According to DFT (r2SCAN), the (010) surface of Cu2InAlSeS3 [P1] has a specific surface energy of 0.5 J m⁻².
At the r²SCAN+rVV10 level, the (0001) surface of KBeAs [P63/mmc] (remark: may be polar) shows a specific surface energy of 1.1 J m⁻².
At the DFT (r2SCAN) level, a (211)-oriented surface of cubic Au3Ge2Si3P6 [No. 217] (remark: perhaps lowered by a distortion) shows a specific surface energy of 0.9 J m⁻².
At the DFT (r2SCAN) level, the (001) surface of Ca2H2Te [I4/mmm] shows a specific surface energy of 0.6 J m⁻².
According to DFT (r2SCAN), a (10-10)-oriented surface of wurtzite cadmium telluride [No. 186] has a specific surface energy of 0.2 J m⁻².
At the DFT (r2SCAN) level, a (110)-oriented surface of cubic KSbTe2 [No. 227] (remark: perhaps lowered by a distortion) shows a specific surface energy of 0.2 J m⁻².
At the r²SCAN+rVV10 level, a (100)-oriented surface of tetragonal magnesium mercury tin phosphide MgHgSn2P4 [No. 121] shows a specific surface energy of 0.7 J m⁻².
According to DFT (r2SCAN), a (10-11)-oriented surface of trigonal intermetallic Fe8Co3Ni [No. 164] has a specific surface energy of 2.7 J m⁻².
According to DFT (r2SCAN), the (311) surface of LiAlSi [F-43m] has a specific surface energy of 1.2 J m⁻².
According to r²SCAN+rVV10, a (10-11)-oriented surface of hexagonal Ti4GeN3 [No. 194] has a specific surface energy of 2.1 J m⁻².
At the r²SCAN+rVV10 level, a (10-11)-oriented surface of hexagonal magnesium hydroxybromide (Mg(OH)Br) [No. 186] shows a specific surface energy of 0.3 J m⁻².
According to DFT (r2SCAN), the (100) surface of AlTaO4 [I41md] has a specific surface energy of 1.1 J m⁻².
At the DFT-PBEsol level, the (100) surface of ScHf3C4 [Pm-3m] shows a specific surface energy of 1.9 J m⁻².
According to r²SCAN+rVV10, a (001)-oriented surface of orthorhombic MgGa2SiAs4 [No. 17] has a specific surface energy of 1.0 J m⁻².
According to r²SCAN+rVV10, the (100) surface of CdZnSb4 [F222] has a specific surface energy of 0.5 J m⁻².
According to DFT (r2SCAN), a (20-1)-oriented surface of monoclinic PtSiP [No. 14] has a specific surface energy of 1.4 J m⁻².
At the DFT (r2SCAN) level, a (0001)-oriented surface of rhombohedral sodium lithium lutetium oxide Na3Li3Lu4O9 [No. 160] (remark: may be polar) shows a specific surface energy of 2.1 J m⁻².
According to DFT (r2SCAN), a (010)-oriented surface of monoclinic scandium metaphosphate (ScP3O9) [No. 9] (remark: perhaps lowered by a distortion) has a specific surface energy of 1.3 J m⁻².
According to DFT (r2SCAN), a (11-22)-oriented surface of trigonal nickel beryllium silicide Ni2Be2Si [No. 156] (nonmagnetic calculation) has a specific surface energy of 2.2 J m⁻².
At the DFT (r2SCAN) level, a (10-10)-oriented surface of hexagonal nickel palladium silicide NiPdSi [No. 189] (nonmagnetic calculation) shows a specific surface energy of 1.9 J m⁻².
According to DFT (r2SCAN), the (210) surface of CaIn2O4 [Fd-3m] (remark: may be polar) has a specific surface energy of 1.5 J m⁻².
According to DFT (r2SCAN), a (100)-oriented surface of cubic yttrium aluminum boride Y3AlB [No. 221] has a specific surface energy of 1.0 J m⁻².
According to r²SCAN+rVV10, a (0001)-oriented surface of trigonal cesium rubidium oxide Cs8Rb9O4 [No. 147] has a specific surface energy of 0.1 J m⁻².
At the DFT (r2SCAN) level, a (100)-oriented surface of B1 zirconium carbide shows a specific surface energy of 1.7 J m⁻². When ZrC (Fm-3m) is measured, the mean surface energy is 0.9 J/m².
At the DFT (r2SCAN) level, the (11-6) surface of AgCu2Sc3Se6 [P2/m] shows a specific surface energy of 0.4 J m⁻².
According to DFT (r2SCAN), the (011) surface of FeAsP [Pmn21] (no spin) (remark: may be polar) has a specific surface energy of 1.8 J m⁻².
At the r²SCAN+rVV10 level, a (112)-oriented surface of tetragonal strontium bismuth telluride Sr4Bi2Te [No. 122] (remark: may be polar) shows a specific surface energy of 0.7 J m⁻².
According to DFT-PBEsol, the (110) surface of DyScRhAg [F-43m] has a specific surface energy of 1.2 J m⁻².
At the DFT (r2SCAN) level, a (0001)-oriented surface of rhombohedral dysprosium magnesium titanium oxide Dy2MgTiO6 [No. 160] shows a specific surface energy of 0.7 J m⁻².
According to DFT (LDA), a (10-10)-oriented surface of trigonal intermetallic ErMg2Hg3 [No. 164] has a specific surface energy of 1.0 J m⁻².
At the r²SCAN+rVV10 level, a (023)-oriented surface of ferrielectric CIPS (remark: may be polar) shows a specific surface energy of 0.4 J m⁻².
At the DFT (r2SCAN) level, a (112)-oriented surface of monoclinic lanthanum yttrium carbide LaY2C6 [No. 12] shows a specific surface energy of 0.7 J m⁻².